| formula | symmetry | functional | average DOS within approximately ±0.2 eV of the Fermi level [states/eV per atom] |
|---|---|---|---|
| Y₂CoMnCSi₂ | Cm, no. 8 | HSE06 hybrid DFT | 0.283 |